[transition-state theory on r2SCAN+rVV10] clean copper (111) surface, reaction HfCpCl3 → HfCl3* + C5H5* (HfCpCl3 = trichloro(cyclopentadienyl)hafnium) at a full inhibitor layer of acetylacetone (enol) (bound by Hacac → C5H7O2* + ½ H2; 2.7 per nm²), 1.48 nm² cell, gas at 10 Pa (remark: not checked against measurements; from a constrained structure, not a true saddle; the inhibitors move aside, over an unknown barrier; with estimated vibrations): Arrhenius Ea of the reaction from the adsorbed state at 250 °C = 0.90 eV, log10 of the prefactor of the reaction from the adsorbed state in s⁻¹ at 250 °C = 13.1, lg(k/s⁻¹) for the reaction starting from the adsorbed state, 250 °C = 4.5, log10 of the gross forward rate per site in s⁻¹ at 250 °C, not corrected for the reverse reaction = -1.2
[transition-state theory on rev-vdW-DF2//r2SCAN+rVV10] clean tungsten (110) surface, reaction AlMe3 → C3H8Al* + H* (by C-H scission; AlMe3 = trimethylaluminium) at a full inhibitor layer of (dimethylamino)trimethylsilane (bound by SiMe3(NMe2) → SiC5H14N* + ½ H2; 2.0 per nm²), 1.48 nm² cell, gas at 10 Pa (remark: not checked against measurements; from a constrained structure, not a true saddle; other bonds change too; the top may be a constrained point on the way into the layer; with estimated vibrations): Arrhenius Ea of the reaction from the adsorbed state at 250 °C = 0.38 eV, lg(k/s⁻¹) for the reaction starting from the adsorbed state, 250 °C = 8.4, lg(k_rev/s⁻¹), T = 250 °C = -5.7, log10 of the reaction probability per surface collision at 250 °C = -4.4
[transition-state theory on HSE06-D3(BJ)//r2SCAN+rVV10] bare a-HfO2, reaction HfCl4 → HfCl3* + Cl*, 1.19 nm² cell, gas at 10 Pa (remark: r2SCAN+rVV10 missed its lab check on sticking probabilities; an unconfirmed saddle; one patch of a glass that a learned potential made; other bonds change too; the adsorbed molecule has a nearly broken bond; with estimated vibrations): Arrhenius Ea of the reaction from the adsorbed state at 250 °C = 0.09 eV, lg(k/s⁻¹) for the reaction starting from the adsorbed state, 250 °C = 12.4, log10 of the gross forward rate per site in s⁻¹ at 250 °C, not corrected for the reverse reaction = 4.1
[transition-state theory on r2SCAN+rVV10] a-SiO2 slab with 4.1 surface OH per nm², reaction O-H* + Hf(OtBu)4 → O-Hf(OtBu)3* + tBuOH (Hf(OtBu)4 = tetrakis(tert-butoxo)hafnium) at a full inhibitor layer of trimethoxy(propyl)silane (bound by Si(nPr)(OMe)3 + H* → SiC5H13O2* + CH4O; 2.8 per nm²), less one molecule per cell,, 1.45 nm² cell, gas at 10 Pa (remark: not checked against measurements; crowded by its periodic images; one patch of a glass that a learned potential made; the slab has a lower form; with estimated vibrations): Arrhenius Ea of the reaction from the adsorbed state at 250 °C = 1.46 eV, log10 of the prefactor of the reaction from the adsorbed state in s⁻¹ at 250 °C = 8.1, lg(k/s⁻¹) for the reaction starting from the adsorbed state, 250 °C = -6.0
[transition-state theory on HSE06-D3(BJ)//r2SCAN+rVV10] a-Al2O3 slab with 7.2 surface OH per nm², reaction O-H* + Ru(EtCp)2 → O-Ru(EtCp)* + EtCpH (Ru(EtCp)2 = bis(ethylcyclopentadienyl)ruthenium) at a full inhibitor layer of acetylacetone (enol) (bound by Hacac + OH* → C5H7O2* + H2O; 3.6 per nm²), less one molecule per cell,, 1.11 nm² cell, gas at 10 Pa (remark: not checked against measurements; an unconfirmed saddle; one patch of a glass that a learned potential made; the slab has a lower form; with estimated vibrations): Arrhenius Ea of the reaction from the adsorbed state at 250 °C = 3.12 eV, lg(k/s⁻¹) for the reaction starting from the adsorbed state, 250 °C = -18.2, lg(k_rev/s⁻¹), T = 250 °C = 11.0, log10 of the reaction probability per surface collision at 250 °C = -30.2
[transition-state theory on rev-vdW-DF2//r2SCAN+rVV10] amorphous Si3N4 with 4.3 NH2 and 4.3 NH per nm², reaction N-H* + HfI4 → N-HfI3* + HI at a full inhibitor layer of butanal (bound by butanal → C4H8O*; 0.9 per nm²), 1.16 nm² cell, gas at 10 Pa (remark: not checked against measurements; its edge-sharing tetrahedra may be unusually reactive; one patch of a glass that a learned potential made; the slab has a lower form; with estimated vibrations): Arrhenius Ea of the reaction from the adsorbed state at 250 °C = 0.45 eV, lg(k/s⁻¹) for the reaction starting from the adsorbed state, 250 °C = 8.8, log10 of the reaction probability per surface collision at 250 °C = 0.0
[transition-state theory on HSE06-D3(BJ)//r2SCAN+rVV10] Cu2O(100) with 5.6 bridging OH per nm² (a model of copper's native oxide), reaction HfCl4 → HfCl3* + Cl* at a full inhibitor layer of (dimethylamino)trimethylsilane (bound by SiMe3(NMe2) + H* → SiC3H9* + C2H7N; 2.8 per nm²), less one molecule per cell,, 1.43 nm² cell, gas at 10 Pa (remark: not checked against measurements; from a constrained structure, not a true saddle; with estimated vibrations): Arrhenius Ea of the reaction from the adsorbed state at 250 °C = 0.43 eV, lg(k/s⁻¹) for the reaction starting from the adsorbed state, 250 °C = 9.9, lg(k_rev/s⁻¹), T = 250 °C = 5.4, log10 of the gross forward rate per site in s⁻¹ at 250 °C, not corrected for the reverse reaction = 4.1
[transition-state theory on optB88-vdW//r2SCAN+rVV10] clean platinum (111) surface, reaction MoO2Cl2 → MoO2Cl* + Cl* at a full inhibitor layer of acetylacetone (enol) (bound by Hacac → C5H7O2* + ½ H2; 2.4 per nm²), less one molecule per cell,, 1.67 nm² cell, gas at 10 Pa (remark: not checked against measurements; with estimated vibrations): Arrhenius Ea of the reaction from the adsorbed state at 400 °C = 0.15 eV, lg(k/s⁻¹) for the reaction starting from the adsorbed state, 400 °C = 12.1, lg(k_rev/s⁻¹), T = 400 °C = 12.0, log10 of the gross forward rate per site in s⁻¹ at 400 °C, not corrected for the reverse reaction = 4.2
[transition-state theory on rev-vdW-DF2//r2SCAN+rVV10] clean ruthenium (0001) surface, reaction Mo(cht)(CO)3 → C10H7MoO3* + H* (by C-H scission; Mo(cht)(CO)3 = tricarbonyl(cycloheptatriene)molybdenum), 1.01 nm² cell, gas at 10 Pa (remark: this method missed its lab check on sticking probabilities; the adsorbed molecule has a nearly broken bond): Arrhenius Ea of the reaction from the adsorbed state at 250 °C = 0.84 eV, lg(k/s⁻¹) for the reaction starting from the adsorbed state, 250 °C = 5.6
[transition-state theory on optB88-vdW//r2SCAN+rVV10] clean molybdenum (110) surface, reaction SiMe2(nOct)(NMe2) → C12H28NSi* + H* (by C-H scission; SiMe2(nOct)(NMe2) = (dimethylamino)dimethyl(octyl)silane), 1.54 nm² cell, gas at 10 Pa (remark: r2SCAN+rVV10 missed its lab check on sticking probabilities; crowded by its periodic images): Arrhenius Ea of the reaction from the adsorbed state at 250 °C = 0.43 eV, lg(k/s⁻¹) for the reaction starting from the adsorbed state, 250 °C = 8.3, lg(k_rev/s⁻¹), T = 250 °C = 3.1, log10 of the reaction probability per surface collision at 250 °C = 0.0
[transition-state theory on r2SCAN+rVV10] clean TiN(100), reaction [C4H9S]* + Zr(NMe2)4 → NMe2* + [C4H9S]Zr(NMe2)3 (Zr(NMe2)4 = tetrakis(dimethylamido)zirconium) at a full inhibitor layer of butanethiol (bound by BuSH → C4H9S* + ½ H2; 5.6 per nm²), less one molecule per cell,, 1.78 nm² cell, gas at 10 Pa (remark: not checked against measurements; a higher saddle may lie on the way; from a constrained structure, not a true saddle; its electronic state is in doubt; the reference layer relaxed to a lower form; with estimated vibrations): Arrhenius Ea of the reaction from the adsorbed state at 250 °C = 2.99 eV, log10 of the prefactor of the reaction from the adsorbed state in s⁻¹ at 250 °C = 7.4, lg(k/s⁻¹) for the reaction starting from the adsorbed state, 250 °C = -21.4
[transition-state theory on optB88-vdW//r2SCAN+rVV10] a-Ta2O5 slab with 4.7 surface OH per nm², reaction O-[C4H12NSi]* + Ru(EtCp)2 → O-Ru(EtCp)* + [C4H12NSi]EtCp (Ru(EtCp)2 = bis(ethylcyclopentadienyl)ruthenium) at a full inhibitor layer of bis(dimethylamino)dimethylsilane (bound by SiMe2(NMe2)2 + H* → SiC4H12N* + C2H7N; 3.1 per nm²), 1.27 nm² cell, gas at 10 Pa (remark: not checked against measurements; from a constrained structure, not a true saddle; one patch of a glass that a learned potential made; the slab has a lower form; with estimated vibrations): Arrhenius Ea of the reaction from the adsorbed state at 250 °C = 5.77 eV, lg(k/s⁻¹) for the reaction starting from the adsorbed state, 250 °C = -43.5, log10 of the reaction probability per surface collision at 250 °C = -55.0